Relaxed structures from a DFT study of C on O's site next to Ca on Al's site in Al2O3 (R-3c)

They can include metastable forms, forms that only their symmetry keeps from distorting, and reference structures, such as a clean host or a free molecule. Many lattices were held, and may come from another functional. Learned potentials proposed many of the starting structures, and made any amorphous part.

A supercell with the defect (75 Al, 1 C, 1 Ca and 113 O atoms, net moment 1 μB), relaxed in HSE06:
190
Lattice="4.7596 10.9917 -4.3321 7.1393 -9.6178 -4.3321 -11.8989 -1.374 -4.3321" pbc="T T T"
Al 0.017 0.018 -11.065
Al -0.007 -2.706 -10.624
Al -2.373 1.365 -10.582
Al 2.39 1.396 -10.597
O -3.146 -5.374 -9.789
O -0.948 -4.052 -9.778
O -3.16 -2.857 -9.802
O -3.314 -0.002 -9.752
O 1.472 0.02 -9.79
O 6.208 -0.007 -9.753
O 4.039 1.26 -9.755
O 1.661 2.876 -9.756
O 1.596 -2.902 -9.675
O -0.732 -1.262 -9.73
O 4.019 -1.275 -9.746
O -0.721 1.269 -9.749
O -3.097 2.847 -9.746
O -0.917 4.125 -9.745
O -3.104 5.381 -9.722
Al -0.091 -5.481 -9.183
Al -4.787 -5.504 -8.908
Al -2.431 -1.38 -8.902
Al 7.132 -1.383 -8.913
Al 2.378 -1.347 -8.888
Al -4.753 2.745 -8.919
Al 4.778 2.707 -8.878
Al 0.009 2.756 -8.91
Al -2.382 6.868 -8.903
Al 2.445 -4.228 -8.508
Al -2.488 -4.121 -8.451
Al -4.755 -8.24 -8.424
Al -4.787 0.006 -8.426
Al 0.001 0.026 -8.423
Al 4.771 -0.011 -8.422
Al 9.508 0.004 -8.427
Al -2.371 4.117 -8.423
Al 2.366 4.107 -8.412
Al -4.759 8.251 -8.424
O -1.539 -5.488 -7.705
O -3.821 -9.6 -7.589
O -6.398 -8.363 -7.573
O -1.617 -8.323 -7.589
O -4.038 -6.754 -7.588
O 0.913 -6.659 -7.615
O -6.227 -5.508 -7.578
O 3.362 -5.541 -7.575
O -4.097 -4.238 -7.59
O 5.49 -4.24 -7.584
O 3.059 -2.703 -7.579
O -6.423 -2.632 -7.578
O -1.912 -2.624 -7.638
O 7.848 -2.637 -7.608
O 5.667 -1.394 -7.588
O 10.434 -1.362 -7.597
O -3.915 -1.327 -7.573
O 1.042 -1.189 -7.614
O -6.434 -0.113 -7.592
O -1.653 -0.114 -7.585
O 3.175 -0.103 -7.568
O 7.85 -0.112 -7.595
O -4.034 1.484 -7.587
O 0.737 1.515 -7.593
O 5.5 1.484 -7.585
O 10.258 1.481 -7.574
O -6.228 2.728 -7.604
O -1.457 2.744 -7.582
O 3.306 2.736 -7.578
O 8.075 2.735 -7.565
O -4.022 3.996 -7.616
O 0.72 4.019 -7.585
O 5.484 4.004 -7.559
O -6.423 5.615 -7.593
O -1.659 5.608 -7.576
O -3.856 6.869 -7.564
O 0.901 6.871 -7.573
O -6.407 8.137 -7.573
O -1.666 8.134 -7.577
O -4.022 9.745 -7.593
C 0.81 -5.162 -7.492
O 3.086 5.576 -7.542
Ca 0.079 -3.007 -7.092
Al -2.368 -6.822 -6.776
Al 9.481 -2.72 -6.77
Al -7.156 1.358 -6.782
Al -4.768 5.465 -6.791
Al -7.121 -6.876 -6.721
Al 2.49 -6.906 -6.658
Al 4.726 -2.763 -6.735
Al -4.767 -2.726 -6.739
Al -2.373 1.356 -6.741
Al 2.386 1.353 -6.746
Al 7.14 1.363 -6.733
Al -0.009 5.495 -6.737
Al 4.751 5.504 -6.716
Al -2.385 9.624 -6.739
Al 2.385 -9.63 -6.254
Al -4.763 -5.487 -6.26
Al 4.791 -5.495 -6.254
Al -7.152 -1.382 -6.262
Al -2.354 -1.397 -6.25
Al 7.099 -1.377 -6.275
Al -9.562 2.747 -6.288
Al -4.743 2.71 -6.296
Al 0.005 2.739 -6.267
Al -2.39 6.866 -6.258
Al 2.344 -1.385 -6.233
Al 4.75 2.745 -6.246
Al 2.376 6.875 -6.244
Al 7.144 6.866 -6.229
Al 0.038 -5.479 -5.775
O -5.491 4.199 -5.555
O -7.881 2.606 -5.459
O 4.031 -9.732 -5.404
O 1.669 -8.141 -5.405
O 6.427 -8.138 -5.408
O -0.909 -6.907 -5.392
O 3.888 -6.884 -5.395
O -3.103 -5.604 -5.418
O 6.42 -5.617 -5.419
O -5.501 -4.009 -5.41
O 4.047 -4.03 -5.399
O 6.199 -2.754 -5.42
O -8.068 -2.748 -5.403
O -3.334 -2.744 -5.4
O -10.25 -1.487 -5.409
O -5.514 -1.48 -5.401
O -0.77 -1.46 -5.352
O 4.021 -1.499 -5.417
O -7.877 0.113 -5.428
O -3.112 0.11 -5.414
O 1.653 0.121 -5.404
O 6.386 0.112 -5.431
O -10.437 1.376 -5.42
O -5.691 1.369 -5.419
O -0.92 1.374 -5.418
O 3.835 1.376 -5.409
O -3.107 2.625 -5.422
O 1.649 2.636 -5.424
O 6.407 2.635 -5.418
O -0.722 4.227 -5.422
O 4.024 4.231 -5.405
O -3.299 5.459 -5.431
O 1.449 5.498 -5.408
O 6.212 5.492 -5.402
O -0.743 6.751 -5.421
O 4.023 6.752 -5.402
O 1.639 8.356 -5.409
O 6.41 8.355 -5.401
O 3.835 9.621 -5.408
O 1.527 -2.767 -5.329
O 1.742 -5.664 -5.247
O -0.79 -4.052 -5.241
Al 4.788 -8.258 -4.562
Al -9.524 -0.001 -4.58
Al -4.753 -0.004 -4.575
Al -0.012 -0.013 -4.577
Al 4.744 -0.009 -4.58
Al -2.345 4.086 -4.576
Al 2.368 4.114 -4.588
Al 4.752 8.247 -4.589
Al -2.433 -4.111 -4.524
Al 2.427 -4.103 -4.502
Al -4.779 -2.742 -4.093
Al -0.011 -2.726 -4.145
Al 4.768 -2.746 -4.083
Al -7.14 1.355 -4.143
Al -2.371 1.356 -4.097
Al 2.367 1.365 -4.1
Al -0.007 5.494 -4.098
Al 4.751 5.489 -4.098
Al 2.412 -6.878 -4.008
O -1.63 2.844 -3.256
O 3.09 2.859 -3.262
O 0.913 4.115 -3.259
O 3.135 -5.39 -3.189
O 0.927 -4.125 -3.218
O -1.671 -2.862 -3.21
O 3.139 -2.868 -3.205
O -4.045 -1.261 -3.24
O 0.726 -1.262 -3.233
O -6.22 0.033 -3.246
O -1.463 0.012 -3.222
O 3.293 -0.006 -3.247
O -4.013 1.25 -3.237
O 0.729 1.258 -3.248
O 3.105 5.392 -3.237
Al -2.379 -1.375 -2.407
Al 2.372 -1.381 -2.406
Al 0.003 2.728 -2.41
Al 0 -0.009 -1.931
